Calculated properties

1. a-Si3N4 with 4.3 NH2/nm² and 4.3 NH/nm², etch step (*N)3SiF + HF(g) + H2O(g) → (*N)2SiF2 + *NH + H2O(g) (HF breaking the Si-N back bond, with H2O as the proton's relay), reacting Si: initial d(Si-F) = 1.61 Å, d(Si-N) = 1.74, 1.74, 1.75 Å, 1.74 Å bond broken, 1.16 nm² supercell: HSE06-D3(BJ)//r²SCAN+rVV10 (remark: not checked against measurements; one patch of a glass that a learned potential made; one site of one small amorphous model; the surface is metastable, as it has a lower form) co-adsorption energy of both molecules before reaction (negative if bound) -1.51 eV
2. α-cristobalite SiO2(101) with 4.9 single silanols per nm², reaction O-H* + BCl3 + H2O → O-BCl2* + HCl + H2O (first ligand exchange), 1.63 nm² cell: rev-vdW-DF2//r²SCAN+rVV10 (remark: not checked against measurements) co-adsorption energy of both molecules before reaction (negative if bound) -1.42 eV, reaction energy (from the separated reactants to the separated products) -0.59 eV, reaction energy (from the separated reactants to the separated products, at the best site found) -0.63 eV, reaction energy (from the separated reactants to the adsorbed products, before desorption) -1.29 eV, desorption energy of both gaseous products 0.70 eV
3. dimerized Si0.5Ge0.5(100)-(2×1) with all dimer atoms singly capped by hydrogen, etch step (*Ge)(*Si)Si(OH)2 + H2O(g) + H2O(g) → (*Si)Si(OH)3 + *GeH + H2O(g) (H2O breaking the Si-Ge back bond, with a second H2O as the proton's relay; once the site has reacted with 1 H2O), at the Si (initially O 1.64/1.65 Å, Si 2.36 Å, Ge 2.40 Å) where the 2.40 Å bond breaks, 1.22 nm² cell area: HSE06-D3(BJ)//r²SCAN+rVV10 (remark: not checked against measurements; one random arrangement of the alloy) co-adsorption energy of both molecules before reaction (negative if bound) -1.04 eV, reaction energy (from the separated reactants to the separated products) -0.53 eV, reaction energy (from the separated reactants to the adsorbed products, before desorption) -0.83 eV, desorption energy of the gaseous product 0.30 eV
4. (2×1) Ge(100) with one hydrogen atom chemisorbed on each atom of the surface dimers, etch step (*Ge)2(*GeH)GeH + H2O(g) + H2O(g) → (*Ge)2GeH(OH) + *GeH2 + H2O(g) (H2O breaking the Ge-Ge dimer bond, with a second H2O as the proton's relay), 1.28 nm² surface cell: HSE06-D3(BJ)//r²SCAN+rVV10 (remark: not checked against measurements) co-adsorption energy of both molecules before reaction (negative if bound) -0.60 eV
5. (2×1) Si(100) with one iodine atom chemisorbed on each atom of the surface dimers, etch step (*Si)2(*SiI)SiI + H2O(g) + H2O(g) → (*Si)2(*SiI)Si(OH) + HI(g) + H2O(g) (H2O replacing I, with a second H2O as the proton's relay), 1.18 nm² surface cell: RPBE//r²SCAN+rVV10 (remark: not checked against measurements; includes the strain of a crowded layer) co-adsorption energy of both molecules before reaction (negative if bound) -0.13 eV, reaction energy (from the separated reactants to the separated products) -0.44 eV
6. hydroxylated bixbyite Y2O3(111), with 3.1 bridging OH per nm², etch step *Y + *OH + HCl(g) + H2O(g) → *Y-Cl + H2O(g) + H2O(g) (HCl turning OH into H2O, with H2O as the proton's relay), 1.94 nm² surface cell: ωB97M-V//r²SCAN+rVV10 (remark: not checked against measurements) co-adsorption energy of both molecules before reaction (negative if bound) -0.97 eV, reaction energy (from the separated reactants to the separated products) -1.11 eV, reaction energy (from the separated reactants to the adsorbed products, before desorption) -2.71 eV, desorption energy of both gaseous products 1.60 eV
7. hydroxylated alpha-phase Al2O3(0001) carrying 5.1 on-top OH and 5.1 bridging OH per nm², etch step *Al + *OH + HCl(g) + H2O(g) → *Al-Cl + H2O(g) + H2O(g) (HCl turning OH into H2O, with H2O as the proton's relay), 1.37 nm² surface cell: r²SCAN+rVV10 (remark: not checked against measurements) co-adsorption energy of both molecules before reaction (negative if bound) -1.40 eV, reaction energy (from the separated reactants to the separated products) -0.23 eV, reaction energy (from the separated reactants to the separated products, at the best site found) -0.33 eV, reaction energy (from the separated reactants to the adsorbed products, before desorption) -2.06 eV, desorption energy of both gaseous products 1.83 eV
8. hydroxylated rutile SnO2(110), with 4.7 terminal OH and 4.7 bridging OH per nm², etch step *Sn + *OH + HCl(g) + H2O(g) → *Sn-Cl + H2O(g) + H2O(g) (HCl turning OH into H2O, with H2O as the proton's relay), 1.29 nm² cell: r²SCAN+rVV10 (remark: not checked against measurements; sensitive to the slab's thickness) co-adsorption energy of both molecules before reaction (negative if bound) -1.05 eV, reaction energy (from the separated reactants to the separated products) -0.37 eV, reaction energy (from the separated reactants to the adsorbed products, before desorption) -1.44 eV, desorption energy of both gaseous products 1.07 eV
9. amorphous Si2N2O surface with 1.7 NH2/nm², 3.4 OH/nm² and 3.4 NH/nm², etch step (*NH)2(*O)Si(OH) + HF(g) + HF(g) → (*NH)2(*O)SiF + HF(g) + H2O(g) (HF replacing OH, with a second HF as the proton's relay), Si site with initial bond lengths Si-O 1.62, 1.66 Å and Si-N 1.70, 1.73 Å, breaking the 1.62 Å bond, 1.18 nm² cell: HSE06-D3(BJ)//r²SCAN+rVV10 (remark: not checked against measurements; one patch of a glass that a learned potential made; one site of one small amorphous model; the surface is metastable, as it has a lower form) co-adsorption energy of both molecules before reaction (negative if bound) -1.60 eV